First-principles data

| crystal | case | theory | remark | result |
|---|---|---|---|---|
| SiO2 on Si(001) (model 3) | Si vacancy (charge -1; spin moment 1 μB; 4.8 Å into the Si from the interface; nearest its centre are Si at 0.8 Å, Si at 2.1 Å and Si at 2.1 Å) in a stack | PBEsol on HSE06 geometries | atoms' shifts narrowly missed their lab check; one small model of the interface; atoms move off their sites | defect-induced initial-state Si 2p core-level shift for one atom 0.8 Å from the defect center 0.49 eV; defect-induced Si 2p core-level binding energy shift (initial-state approximation, single atom at 2.1 Å from the defect centre, lower-valued of 2 groups there) -0.40 eV; defect-induced initial-state Si 2p binding-energy shift for one atom 2.1 Å from the defect center (higher-valued of 2 site types at that distance) -0.18 eV; defect-induced initial-state Si 2p core-level shift for one atom 2.3 Å from the defect center -0.37 eV; defect-induced initial-state Si 2p core-level shift for one atom 3.2 Å from the defect center 0.15 eV; defect-induced Si 2p core-level binding energy shift (initial-state approximation, single atom at 3.5 Å from the defect centre, lower-valued of 2 groups there) -0.48 eV |
| dielectric stack of HfO₂ on nitrided SiO₂ on the (001) surface of silicon | Si dangling bond (backed by three Si) (charge +1; 0.8 Å into the Si from the Si/SiO2 interface at the channel's lower face; nearest its centre are Si at 0.0 Å, Si at 2.3 Å and Si at 2.3 Å) in a stack | PBEsol on HSE06 geometries | atoms' shifts narrowly missed their lab check; one small model of the interface | defect-induced initial-state Si 2p binding-energy shift averaged over 2 atoms 4.0 Å from the defect center (lower-valued of 2 site types at that distance) 0.14 eV; defect-induced initial-state Si 2p binding-energy shift for one atom 4.0 Å from the defect center (higher-valued of 2 site types at that distance) 0.21 eV |